Computed values

DFT-r2SCAN run on Gd₂SiO₅ in Pnma, (210) facet finished: specific surface energy = 0.53 J/m²
DFT-r2SCAN run on HfCoAs in Pnma, (210) facet, NM calculation finished: specific surface energy = 1.60 J/m²
DFT-r2SCAN run on Ba₇TiW₈O₃₂ in I4̄, (100) facet finished: specific surface energy = 0.86 J/m²
DFT-r2SCAN run on Ti5Si3C in P63/mcm, (21-31) surface finished: specific surface energy = 2.43 J/m²